Simulation summary

Q: What does r2SCAN meta-GGA give for AlMg2NaS4 (space group I-42m, No. 121) (+2.4% biaxial strain in the (100) plane)?
A: The lowest q = 0 optical phonon frequency ν_opt (minus sign if imaginary) is 114.8 cm⁻¹, the mean electronic dielectric constant ε_∞ is 3.717 and the n_avg (long-wavelength limit, mean over directions) is 1.928.

Task: estimate the PET-OMat-S+D3(BJ) (machine-learned potential) result for ZnBeS2 (space group P-4m2, No. 115).
Answer: lowest q = 0 optical phonon frequency ν_opt (minus sign if imaginary) 141.4 cm⁻¹

Task: estimate the r2SCAN meta-GGA result for GaAl3N4 (space group C2/m) (-1% biaxial strain in the (001) plane).
Answer: lowest q = 0 optical phonon frequency ν_opt (minus sign if imaginary) 214.1 cm⁻¹, lattice thermal conductivity at 300 K, averaged over x, y and z 29.82 W m-1 K-1 and average lattice thermal conductivity of the isotopically pure crystal at 300 K 30.06 W m-1 K-1

Q: What does r2SCAN meta-GGA give for K4H2ClBr (space group P2/m, No. 10) (+3% biaxial strain in the (001) plane)?
A: The lowest q = 0 optical phonon frequency ν_opt (minus sign if imaginary) is 51.50 cm⁻¹.

Q: What does DFT (PBEsol) give for ordered Sn0.25Si0.75 (space group Imm2, No. 44) (+0.8% uniaxial strain along [001])?
A: The lowest q = 0 optical phonon frequency ν_opt (minus sign if imaginary) is 42.12 cm⁻¹.

Q: What does DFT (PBEsol) give for In2Ge2S7 (space group Fd-3m, No. 227)?
A: The lowest q = 0 optical phonon frequency ν_opt (minus sign if imaginary) is -77.15 cm⁻¹.

Q: What does DFT (PBEsol) give for GaZn2CaSi (space group I4mm, No. 107)?
A: The lowest q = 0 optical phonon frequency ν_opt (minus sign if imaginary) is 82.03 cm⁻¹.

Task: estimate the rVV10 result for H4GeNCl3 (space group R3, No. 146) (at 2 GPa).
Answer: lowest q = 0 optical phonon frequency ν_opt (minus sign if imaginary) 59.00 cm⁻¹

Task: estimate the DFT (PBEsol) result for MoTa2Nb (space group Fm-3m, No. 225).
Answer: lowest q = 0 optical phonon frequency ν_opt (minus sign if imaginary) 151.7 cm⁻¹ and electron mean free path at 300 K 5.642 nm

Task: estimate the DFT (PBEsol) result for ZnTi4 (space group I4/mmm, No. 139) (-2.4% biaxial strain in the (100) plane).
Answer: lowest q = 0 optical phonon frequency ν_opt (minus sign if imaginary) 105.7 cm⁻¹

Task: estimate the r2SCAN+rVV10 result for Mo2SSeTe2 (space group R3m) (+2.4% biaxial strain in the (0001) plane).
Answer: lowest q = 0 optical phonon frequency ν_opt (minus sign if imaginary) 26.63 cm⁻¹

Q: What does DFT (PBEsol) give for K2N3Br (space group P4/mbm, No. 127)?
A: The lowest q = 0 optical phonon frequency ν_opt (minus sign if imaginary) is 54.94 cm⁻¹, the mean electronic dielectric constant ε_∞ is 2.759, the n_avg (long-wavelength limit, mean over directions) is 1.661 and the birefringence Δn (n_e − n_o) is -0.136.